Simulation summary

According to r2SCAN, the 14 O atoms (those within 4 Å of the defect) at interstitial H (charge -1; as H on metal; nearest metals Zn at 1.6 Å, Zn at 1.7 Å, In at 3.2 Å, In at 3.2 Å and Ga at 3.3 Å) in InGaZnO4 in the amorphous phase (remark: not checked against measurements; a learned potential made the glass; usually not the lowest form at this charge; without the cell's charged background, about 0.2 eV higher per unit of positive charge) has a mean initial-state O 1s binding-energy shift (relative to the same atoms without the defect) of -0.01 eV.